DFT results

Na2AgGdBr6 (P2_1/c) by r²SCAN+rVV10 -> density 4.64 g/cm³, energy above competing phases 25 meV/atom, cohesive energy 3.48 eV/atom
Ru5Rh7 (Cmmm), dilute Cu solute by r2SCAN meta-GGA -> heat of solution of Cu 0.25 eV, heat of solution of Cu at saturation 0.25 eV, change of volume by one atom of Cu -1.2 Å³, excess of the heat at saturation over that from the element 0.00 eV
Sc3Sn7 (Cmmm), (131) surface by r2SCAN meta-GGA -> surface energy 0.7 J/m2
Bi7IrAs8S24 (P1) by r²SCAN+rVV10 -> magnetic moment 0.0 μB/atom
In2W3O12 (Pbcn) by DFT (PBEsol) -> magnetic moment 0.0 μB/atom
Ba3SrNb2O9 (P-3m1) by derived from HSE06, and from the study of self-trapping (r²SCAN, with the carrier's self-interaction removed), with any spin-orbit correction -> theoretical band gap, with any spin-orbit shift, less the depth of the self-trapped electron's level 3.51 eV
trigonal Li2ZrF6 by HSE06 hybrid DFT -> theoretical least direct gap 9.13 eV
CsErZnSe3 (Cmcm), (110) surface by r2SCAN meta-GGA -> surface energy 0.4 J/m2
Ag2SnTe2S (Cmc21) by HSE06 with spin-orbit coupling -> theoretical band gap 0.5 eV
CuGeAsS (R3m) by HSE06+D3 -> theoretical least direct gap 0.54 eV, theoretical band gap with spin-orbit coupling 0.53 eV, density 5.19 g/cm³, energy above competing phases -23 meV/atom
Ti3Ni12Ga (P-6m2) by r2SCAN meta-GGA -> formation energy -0.4 eV/atom
Ti7SiN8 (Fm-3m), interstitial F by r2SCAN meta-GGA -> volume that one added F atom takes up 20.4 Å³, change of the cell's net moment with one F atom added 0.00 μB
AlV3O9 (C2/c), (100) surface, on: cation, u: V 1.1 by r²SCAN+U with 1.1 eV on V (remark: with the H2O split) -> adsorption energy of H2O on a metal or metalloid ion -1.62 eV
Ba7RhTa16O48 (P-31m) by DFT (PBEsol) -> density 7.26 g/cm³, energy above competing phases 73 meV/atom
Ag2CdGeTe2Se2 (C2) by HSE06+D3 -> volume 28 Å³/atom
KBaAsO4 (Pnma) by HSE06 hybrid DFT -> theoretical band gap 6.0 eV
Sm2PdGa3 (Cm) by r2SCAN meta-GGA -> bulk modulus 85 GPa
BiIn2O5 (C2/c) by r2SCAN meta-GGA (remark: the magnetic order is undecided) -> largest atomic moment 0.10 μB, magnetisation 0.05 T, size of the spin polarisation at Fermi level 29 %, lead of parallel spins over the best other order 0.0 meV per magnetic atom
alpha-ThC2 (C2/c) by r²SCAN, from the elastic constants -> longitudinal sound speed of a polycrystal 4.62 km/s, shear sound speed of a polycrystal 2.39 km/s, Debye temperature from the elastic constants 308 K
GaAl2As3 (Cc) by HSE06 hybrid DFT -> formation energy -0.6 eV/atom
GaAl3O6 (R-3), interstitial As (As_i) by r²SCAN, against HSE06's band edges -> defect's donor level, below the conduction-band bottom 1.72 eV, defect's acceptor level, above the valence-band top 5.16 eV, defect's deepest level, from the nearer band edge 2.57 eV
Lu5NiPb3 (P6_3/mcm), (11-20) surface, non-spin-polarized by r²SCAN+rVV10 -> work function 3.9 eV
FeB-type HfB, (001) surface by r2SCAN meta-GGA -> surface energy 2.6 J/m2
Co(ClO4)2 (R-3) by HSE06 hybrid DFT -> theoretical least direct gap 4.99 eV